Computed values

intermetallic Y6Ru5Cu (Cmmm)
functional: r²SCAN
shortest Y–Ru distance: 2.92 Å
shortest Y–Cu distance: 2.97 Å

intermetallic Nb2Mn3Ir (P63/mmc)
functional: r²SCAN
Nb-site Vzz: 1.92 ×10²¹ V/m²
niobium electric field gradient (EFG) asymmetry parameter: 0.68
magnitude of e²qQ/h at the Nb site: 14.9 MHz
highest-frequency Nb NQR line: 2.39 MHz
Mn-site Vzz: 2.65 ×10²¹ V/m²
manganese electric field gradient (EFG) asymmetry parameter: 0.13

Tl2PbPu3O12 (thallium lead plutonium oxide) (C2)
functional: r²SCAN
net spin moment: 0.00 μB per atom

intermetallic Ni3Pt (Cmmm)
functional: r²SCAN
Pt atomic magnetic moment μ(Pt): 0.34 Bohr magnetons